Calculated properties

compound & case & method & nearest-neighbour distance d$_{NN}$ of Pt (neighbour: Zn), charge +1 [Å] \\
\hline
ZnTe (zinc telluride) & Pt$_{\mathrm{i}}$ & hybrid DFT (HSE06) & 2.59 \\